First-principles data

[ωB97X-D3(BJ)] gas-phase HfH2(CH3O)2···AlH3 adduct formed prior to ligand exchange to HfH3(CH3O) and AlH2(CH3O), 2S+1 = 1: entropy minus the summed entropies of the isolated reactants, all at 1 bar and 298 K = -153.6 J/(mol K), length of the additional Hf-Al bond between the two reactants = 2.92 angstrom, Hf-Al MBO (additional reactant–reactant bond) = 0.38, length of the additional H-Al bond between the two reactants = 1.70 angstrom, H-Al MBO (additional reactant–reactant bond) = 0.51, sum of Hirshfeld charges on the atoms of the first reactant = 0.09 e
[ωB97X-D3(BJ)] the reactant complex of the gas-phase protolysis MoF5 + HN(CH3)2 → Mo(N(CH3)2)F4 + HF, doublet: entropy minus the summed entropies of the isolated reactants, all at 1 bar and 298 K = -181.0 J/(mol K), sum of Hirshfeld charges on the atoms of the first reactant = -0.27 e, net spin population (α − β) on the first reactant moiety = 0.98
[ωB97X-D3(BJ)] product complex of the gas-phase ligand exchange Mo((CH3)3CN)2(N(CH3)2)2 + Al(CH3)3 → Mo((CH3)3CN)2(N(CH3)2)(CH3) + Al(N(CH3)2)(CH3)2, 2S+1 = 1: entropy minus the summed entropies of the isolated reactants, all at 1 bar and 298 K = -258.0 J/(mol K), length of the additional N-Al bond between the two reactants = 1.93 angstrom, N-Al MBO (additional reactant–reactant bond) = 0.58, sum of Hirshfeld charges on the atoms of the first reactant = 0.23 e
[ωB97X-D3(BJ)] reactant complex of the gas-phase abstraction Al(CH3CH(CH3)O)(CH3)2 + NH2 → Al(CH3CH(CH2)O)(CH3)2 + NH3, multiplicity: doublet: entropy minus the summed entropies of the isolated reactants, all at 1 bar and 298 K = -143.7 J/(mol K), length of the additional Al-N bond between the two reactants = 1.79 angstrom, Al-N MBO (additional reactant–reactant bond) = 1.16, sum of Hirshfeld charges on the atoms of the first reactant = 0.21 e, net spin population (α − β) on the first reactant moiety = 0.95
[ωB97X-D3(BJ)] the reactant complex of the gas-phase ligand exchange Sb(N(CH3)2)3 + SiH2Cl2 → Sb(N(CH3)2)2Cl + SiH2ClN(CH3)2, singlet: entropy minus the summed entropies of the isolated reactants, all at 1 bar and 298 K = -194.5 J/(mol K), sum of Hirshfeld charges on the atoms of the first reactant = 0.26 e
[ωB97X-D3(BJ)] reactant complex of the gas-phase abstraction Ru(cod)(CO)3 + H → Ru(cyclo[CH2CH2CHCHCH2CHCHCH])(CO)3 + H2, doublet; cod: 1,5-cyclooctadiene: entropy minus the summed entropies of the isolated reactants, all at 1 bar and 298 K = -76.1 J/(mol K), length of the additional Ru-H bond between the two reactants = 1.64 angstrom, Ru-H MBO (additional reactant–reactant bond) = 0.82, sum of Hirshfeld charges on the atoms of the first reactant = 0.11 e, net spin population (α − β) on the first reactant moiety = 1.00
[ωB97X-D3(BJ)] reactant adduct in the vapor-phase protolysis step Ta(CH3)3Cl2 + CH3CH2OH → Ta(CH3CH2O)(CH3)2Cl2 + CH4, 2S+1 = 1: entropy minus the summed entropies of the isolated reactants, all at 1 bar and 298 K = -164.8 J/(mol K), sum of Hirshfeld charges on the atoms of the first reactant = -0.19 e
[ωB97X-D3(BJ)] post-reaction complex of the ligand exchange SiHCl2CH3 + Al(CH3)3 → SiHCl(CH3)2 + Al(CH3)2Cl in the gas phase, 2S+1 = 1: entropy minus the summed entropies of the isolated reactants, all at 1 bar and 298 K = -167.1 J/(mol K), length of the additional Cl-Al bond between the two reactants = 2.51 angstrom, Cl-Al MBO (additional reactant–reactant bond) = 0.36, sum of Hirshfeld charges on the atoms of the first reactant = 0.01 e
[ωB97X-D3(BJ)] gas-phase Mo(CH3)Cl3···Al(CH3)3 adduct formed prior to ligand exchange to Mo(CH3)2Cl2 and Al(CH3)2Cl, spin triplet: entropy minus the summed entropies of the isolated reactants, all at 1 bar and 298 K = -181.4 J/(mol K), sum of Hirshfeld charges on the atoms of the first reactant = 0.16 e, net spin population (α − β) on the first reactant moiety = 1.92
[ωB97X-D3(BJ)] the reactant complex of the gas-phase protolysis TaH3Cp2 + HBr → TaH2Cp2Br + H2, singlet: entropy minus the summed entropies of the isolated reactants, all at 1 bar and 298 K = -134.9 J/(mol K), sum of Hirshfeld charges on the atoms of the first reactant = 0.10 e
[ωB97X-D3(BJ)] reactant adduct in the vapor-phase protolysis step TaBr5 + H2O2 → Ta(OOH)Br4 + HBr, 2S+1 = 1: entropy minus the summed entropies of the isolated reactants, all at 1 bar and 298 K = -154.2 J/(mol K), sum of Hirshfeld charges on the atoms of the first reactant = -0.14 e
[ωB97X-D3(BJ)] product complex for the gas-phase protonolysis reaction InFI2 + HI → InI3 + HF, 2S+1 = 1: entropy minus the summed entropies of the isolated reactants, all at 1 bar and 298 K = -130.5 J/(mol K), sum of Hirshfeld charges on the atoms of the first reactant = -0.04 e
[ωB97X-D3(BJ)] post-reaction complex of the ligand exchange NiHCl + AlH3 → NiH2 + AlH2Cl in the gas phase, spin triplet: entropy minus the summed entropies of the isolated reactants, all at 1 bar and 298 K = -142.8 J/(mol K), length of the additional Ni-Al bond between the two reactants = 2.42 angstrom, Ni-Al MBO (additional reactant–reactant bond) = 0.46, length of the additional Ni-H bond between the two reactants = 1.66 angstrom, Ni-H MBO (additional reactant–reactant bond) = 0.46, sum of Hirshfeld charges on the atoms of the first reactant = -0.07 e
[ωB97X-D3(BJ)] reactant adduct in the vapor-phase protolysis step HfF4 + CH3SH → Hf(CH3S)F3 + HF, 2S+1 = 1: entropy minus the summed entropies of the isolated reactants, all at 1 bar and 298 K = -137.2 J/(mol K), sum of Hirshfeld charges on the atoms of the first reactant = -0.27 e
[ωB97X-D3(BJ)] reactant adduct in the vapor-phase protolysis step WO(NH2)3F + NH3 → WO(NH2)4 + HF, 2S+1 = 1: entropy minus the summed entropies of the isolated reactants, all at 1 bar and 298 K = -134.2 J/(mol K), sum of Hirshfeld charges on the atoms of the first reactant = -0.23 e
[ωB97X-D3(BJ)] the reactant complex of the gas-phase oxidative addition Ni(CO)3 + H2S → NiH(SH)(CO)3, singlet: entropy minus the summed entropies of the isolated reactants, all at 1 bar and 298 K = -130.6 J/(mol K), sum of Hirshfeld charges on the atoms of the first reactant = -0.20 e
[ωB97X-D3(BJ)] post-reaction complex of the ligand exchange Ga(C2H5)3 + Ga(CH3)3 → Ga(C2H5)2(CH3) + Ga(C2H5)(CH3)2 in the gas phase, 2S+1 = 1: entropy minus the summed entropies of the isolated reactants, all at 1 bar and 298 K = -197.2 J/(mol K), d(Ga–Ga) of the additional bond between the reactants = 2.54 angstrom, gallium–gallium Mayer bond order for the additional bond joining the two reactants = 0.23, length of the additional Ga-C bond between the two reactants = 2.20 angstrom, Ga-C MBO (additional reactant–reactant bond) = 0.55, sum of Hirshfeld charges on the atoms of the first reactant = -0.08 e
[ωB97X-D3(BJ)] the reactant complex of the gas-phase ligand exchange NbCp(CO)4 + Al(CH3)3 → Nb(CH3)(CO)4 + Al(CH3)2Cp, singlet: entropy minus the summed entropies of the isolated reactants, all at 1 bar and 298 K = -164.2 J/(mol K), sum of Hirshfeld charges on the atoms of the first reactant = 0.16 e
[ωB97X-D3(BJ)] product complex of the gas-phase ligand exchange Rh(C2H4)2(acac) + AlCl3 → Rh(C2H4)2Cl + Al(acac)Cl2, singlet; acac: acetylacetonate: entropy minus the summed entropies of the isolated reactants, all at 1 bar and 298 K = -166.3 J/(mol K), length of the additional Rh-Cl bond between the two reactants = 2.40 angstrom, Rh-Cl MBO (additional reactant–reactant bond) = 0.49, sum of Hirshfeld charges on the atoms of the first reactant = 0.19 e
[ωB97X-D3(BJ)] pre-reaction complex of the gas-phase protolysis MoBr4 + HN(CH3)2 → Mo(N(CH3)2)Br3 + HBr, spin triplet: entropy minus the summed entropies of the isolated reactants, all at 1 bar and 298 K = -168.4 J/(mol K), sum of Hirshfeld charges on the atoms of the first reactant = -0.18 e, net spin population (α − β) on the first reactant moiety = 1.96
[ωB97X-D3(BJ)] the product complex of the gas-phase protolysis Cu(P(CH3)3)Cp + CH3OH → Cu(P(CH3)3)(CH3O) + CpH, singlet: entropy minus the summed entropies of the isolated reactants, all at 1 bar and 298 K = -158.7 J/(mol K), sum of Hirshfeld charges on the atoms of the first reactant = 0.42 e
[ωB97X-D3(BJ)] gas-phase Ta(CH3)F4···Al(CH3)3 adduct formed prior to ligand exchange to Ta(CH3)2F3 and Al(CH3)2F, 2S+1 = 1: entropy minus the summed entropies of the isolated reactants, all at 1 bar and 298 K = -162.9 J/(mol K), sum of Hirshfeld charges on the atoms of the first reactant = 0.24 e
[ωB97X-D3(BJ)] post-reaction complex of the ligand exchange Nb(CH3)F4 + Al(CH3)3 → Nb(CH3)2F3 + Al(CH3)2F in the gas phase, 2S+1 = 1: entropy minus the summed entropies of the isolated reactants, all at 1 bar and 298 K = -194.3 J/(mol K), length of the additional F-Al bond between the two reactants = 1.84 angstrom, F-Al MBO (additional reactant–reactant bond) = 0.53, sum of Hirshfeld charges on the atoms of the first reactant = -0.03 e
[ωB97X-D3(BJ)] the reactant complex of the gas-phase oxidative addition RuCl2(CO)2 + SiH2Cl2 → Ru(SiH2Cl)Cl3(CO)2, singlet: entropy minus the summed entropies of the isolated reactants, all at 1 bar and 298 K = -180.6 J/(mol K), length of the additional Ru-Cl bond between the two reactants = 2.58 angstrom, Ru-Cl MBO (additional reactant–reactant bond) = 0.28, sum of Hirshfeld charges on the atoms of the first reactant = -0.31 e
[ωB97X-D3(BJ)] the product complex of the gas-phase ligand exchange TiHI3 + SiH4 → TiH2I2 + SiH3I, singlet: entropy minus the summed entropies of the isolated reactants, all at 1 bar and 298 K = -121.4 J/(mol K), sum of Hirshfeld charges on the atoms of the first reactant = -0.07 e
[ωB97X-D3(BJ)] reactant adduct in the vapor-phase protolysis step AlF3 + PH3 → Al(PH2)F2 + HF, 2S+1 = 1: entropy minus the summed entropies of the isolated reactants, all at 1 bar and 298 K = -133.1 J/(mol K), sum of Hirshfeld charges on the atoms of the first reactant = -0.37 e
[ωB97X-D3(BJ)] product complex of the gas-phase protolysis Ti(N(CH3)2)2Cl2 + CH3OH → Ti(N(CH3)2)(CH3O)Cl2 + HN(CH3)2, 2S+1 = 1: entropy minus the summed entropies of the isolated reactants, all at 1 bar and 298 K = -181.5 J/(mol K), sum of Hirshfeld charges on the atoms of the first reactant = -0.01 e
[ωB97X-D3(BJ)] post-reaction complex of the ligand exchange InF3 + SiH2Cl2 → InHF2 + SiHCl2F in the gas phase, 2S+1 = 1: entropy minus the summed entropies of the isolated reactants, all at 1 bar and 298 K = -143.0 J/(mol K), sum of Hirshfeld charges on the atoms of the first reactant = -0.15 e
[ωB97X-D3(BJ)] the product complex of the gas-phase protolysis Rh(EtCp)(chd) + N2H4 → Rh(NH2NH)(chd) + EtCpH, singlet; EtCpH: 1-ethylcyclopentadiene, chd: 1,3-cyclohexadiene: entropy minus the summed entropies of the isolated reactants, all at 1 bar and 298 K = -180.4 J/(mol K), sum of Hirshfeld charges on the atoms of the first reactant = 0.04 e
[ωB97X-D3(BJ)] an intermediate of the gas-phase ligand exchange IrCl(CO)3 + Si2H6 → IrH(CO)3 + SiH3SiH2Cl, singlet, whose only reacting bonds are the old Ir-Cl and the new Ir-H: entropy minus the summed entropies of the isolated reactants, all at 1 bar and 298 K = -160.6 J/(mol K), length of the additional Ir-Si bond between the two reactants = 2.42 angstrom, Ir-Si MBO (additional reactant–reactant bond) = 0.69, sum of Hirshfeld charges on the atoms of the first reactant = 0.14 e
[ωB97X-D3(BJ)] pre-reaction complex of the gas-phase protolysis ZrF4 + (CH3)2NNH2 → Zr(CH3N(CH3)NH)F3 + HF, 2S+1 = 1: entropy minus the summed entropies of the isolated reactants, all at 1 bar and 298 K = -168.7 J/(mol K), sum of Hirshfeld charges on the atoms of the first reactant = -0.41 e
[ωB97X-D3(BJ)] the product complex of the gas-phase ligand exchange ZrHCl3 + SiH4 → ZrH2Cl2 + SiH3Cl, singlet: entropy minus the summed entropies of the isolated reactants, all at 1 bar and 298 K = -127.2 J/(mol K), sum of Hirshfeld charges on the atoms of the first reactant = -0.03 e